N2H4* + Cl* → NH2NH* + HCl* over Rh(211) at an Cl precoverage of 5.6 per nm², 1.07 nm² cell | optB88-vdW//rev-vdW-DF2 (remark: the same calculation in rev-vdW-DF2 missed its lab check on clean surfaces' barriers) | activation energy relative to the separately adsorbed reactants: 1.54 eV | reverse barrier referenced to the products adsorbed separately: 0.78 eV | transition-state energy relative to that on the clean surface, both referenced to the gas phase: 0.73 eV